gaseous MnCp(CO)2(PF3)⁻ (doublet, anion of: dicarbonyl(cyclopentadienyl)(trifluorophosphine)manganese) was studied in ωB97X-D3(BJ), where its shortest Mn-C distance (center to ligand) equals 1.779 Å, its longest Mn-C distance (center to ligand) equals 2.428 Å, its Mn-P distance equals 2.113 Å, its C-Mn-C angle equals 91 degrees, its C-Mn-Cp angle equals 125 degrees and its C-Mn-P angle equals 94 degrees.